{"compound": "La₂BiSbO₈", "space_group": "No. 82", "method": "mBEEF", "remark": "doubtful: it includes the strain energy of another functional's geometry", "mixing energy relative to LaBiO₄ and LaSbO₄ in the I41/a structure [meV per atom]": 2.537}